formula  symmetry  functional  remark  result
orthorhombic La4310  Cmce  r2SCAN  the magnetic order is undecided  largest atom-resolved magnetic moment 1.30 Bohr magnetons; μ_0M_s 0.23 T; abs((N_↑ − N_↓)/(N_↑ + N_↓)) at EF 100 %; ferromagnetic stabilization energy relative to the lowest competing magnetic order 0.0 meV per magnetic atom
Li6Mg3CrSi2O12  P1  r2SCAN+U  the magnetic order is undecided  largest atom-resolved magnetic moment 1.53 Bohr magnetons; μ_0M_s 0.09 T; ferromagnetic stabilization energy relative to the lowest competing magnetic order 0.0 meV per magnetic atom
V2PdAu2N  P-3m1  r2SCAN  -  largest atom-resolved magnetic moment 0.50 Bohr magnetons; μ_0M_s 0.00 T; abs((N_↑ − N_↓)/(N_↑ + N_↓)) at EF 0.00 %; ferromagnetic stabilization energy relative to the lowest competing magnetic order -4.3 meV per magnetic atom
Ba2FeO4  I4/mmm  r2SCAN  the magnetic order is undecided  largest atom-resolved magnetic moment 3.15 Bohr magnetons; μ_0M_s 0.43 T; abs((N_↑ − N_↓)/(N_↑ + N_↓)) at EF 33 %; ferromagnetic stabilization energy relative to the lowest competing magnetic order 1 meV per magnetic atom
SrCr2O4  Pnma  HSE06  -  largest atom-resolved magnetic moment 2.45 Bohr magnetons; μ_0M_s 0.00 T; ferromagnetic stabilization energy relative to the lowest competing magnetic order -10 meV per magnetic atom
Cr4Ti5GeO18  P1  HSEsol  the magnetic order is undecided  largest atom-resolved magnetic moment 2.39 Bohr magnetons; μ_0M_s 0.25 T; ferromagnetic stabilization energy relative to the lowest competing magnetic order -10 meV per magnetic atom
BaCu3Sn4O12  Im-3  r2SCAN+U  -  largest atom-resolved magnetic moment 0.71 Bohr magnetons; μ_0M_s 0.15 T; ferromagnetic stabilization energy relative to the lowest competing magnetic order 1 meV per magnetic atom
Ca3MoN3  P63/m  r2SCAN  -  largest atom-resolved magnetic moment 0.10 Bohr magnetons; μ_0M_s 0.09 T; abs((N_↑ − N_↓)/(N_↑ + N_↓)) at EF 52 %